DFT results

compound  space group  method  remark  average high-frequency dielectric constant  long-wavelength index of refraction (isotropic average)
ZrPtO₄  I4₁md, tetragonal  DFT (PBEsol)  doubtful  7.678  2.771